{"compound": "monoclinic TaAg3Ca2O6", "space_group": "C2/m", "method": "r2SCAN shifted to the HSE06 gap", "refractive index at 589 nm normal to the ab plane": 2.20, "refractive index at 589 nm for light polarized along a": 2.23, "RI at 589 nm (along b)": 2.23}
{"compound": "cubic VNb3Sr4O12", "space_group": "Im-3m", "method": "r2SCAN+U", "d ln M/d ln V": 1.10, "bulk modulus B [GPa]": 169}
{"compound": "rhombohedral Y8GeAs3Se4", "space_group": "R-3m", "method": "r2SCAN", "DOS at the Fermi level [per eV per atom]": 0.30}
{"compound": "monoclinic In5Ir2Zr4", "space_group": "P2/m", "method": "r2SCAN", "L* (CIELAB colour)": 78, "color coordinate a*": 0.00, "b* coordinate in CIELAB colour space": 3, "C* value in CIELAB color space": 3}
{"compound": "trigonal Hg3GeSe2F6", "space_group": "P-3m1", "method": "r2SCAN+rVV10", "hole eff. mass (ab plane) [mₑ]": 2.4, "mh* along c [mₑ]": 3.0}
{"compound": "Y3Co4B4C3", "space_group": "I4/mmm", "method": "r2SCAN", "maximum integrated spin magnetization within an atomic sphere [Bohr magnetons]": 1.10}
{"compound": "monoclinic Al4Pd2La3", "space_group": "C2/m", "method": "r2SCAN", "remark": "metallic, and in good metals electrons carry most of the heat", "Pugh's ratio B/G": 1.95, "longitudinal elastic wave velocity (vl) [km/s]": 4.53, "transverse acoustic velocity [km/s]": 2.50, "average sound velocity [km/s]": 2.79, "Debye temperature (ΘD) [K]": 290, "minimum lattice thermal conductivity κ_min [W m⁻¹ K⁻¹]": 0.65}
{"compound": "tetragonal Ga2Cu2PdNiHf2", "space_group": "P-4m2", "method": "r2SCAN", "Im ε_inter at ħω = 3 eV": 11, "Im ε_inter at ħω = 5 eV": 13}
{"compound": "monoclinic C14H14FeO7", "space_group": "P2_1", "method": "r2SCAN+rVV10 shifted to the HSE06 gap", "refractive index at 46° from [001] at a wavelength of 589 nm": 1.73, "refractive index at 589 nm for light polarized at 25° to a": 1.77, "RI at 589 nm (along b)": 1.77}
{"compound": "KFe3(HAsO4)2(AsO4)2", "space_group": "C2/c", "method": "r2SCAN+U", "ΔEf [eV atom⁻¹]": -1.56}
{"compound": "α-GaPO4", "space_group": "P3121", "observed": "density = 3.57 g/cm³ (α-quartz homeotype, single crystal, 298 K)", "method": "r2SCAN", "shear modulus μ [GPa]": 29.4, "tensile modulus [GPa]": 71.3, "Poisson's coefficient ν": 0.21, "volumetric mass density [g/cm³]": 3.55, "bulk modulus B [GPa]": 40.7, "universal elastic anisotropy index": 0.48}
{"compound": "hexagonal Pd3Mg2Sr", "space_group": "P6/mmm", "method": "r2SCAN", "Re(ε) at 633 nm": -11, "optical dielectric constant (imaginary part, 633 nm)": 10}
{"compound": "YIrGa2", "space_group": "Cmcm", "method": "r2SCAN", "reflectance trough wavelength [nm]": 690, "R at the reflectance dip [%]": 49}
{"compound": "monoclinic UGa2TlBr8", "space_group": "P2/m", "method": "HSE06", "theoretical Eg^dir [eV]": 0.83}
{"compound": "monoclinic ScSrLiS3", "space_group": "P2_1/m", "method": "r2SCAN", "Li-site Vzz [×10²¹ V/m²]": 0.05, "η of the EFG at Li": 0.02, "magnitude of the Li quadrupole coupling constant [MHz]": 0.049, "highest zero-field quadrupole resonance frequency of the Li nuclei [MHz]": 0.024, "Sr-site Vzz [×10²¹ V/m²]": 2.19, "η of the EFG at Sr": 0.78}
{"compound": "tetragonal ZnZr2ScN", "space_group": "P4/mmm", "method": "r2SCAN", "Im ε_inter at ħω = 0.5 eV": 1.5, "Im ε_inter at ħω = 0.75 eV": 4.7, "Im ε_inter at ħω = 1 eV": 14, "Im ε_inter at ħω = 1.25 eV": 24, "Im ε_inter at ħω = 1.5 eV": 20, "Im ε_inter at ħω = 2 eV": 20}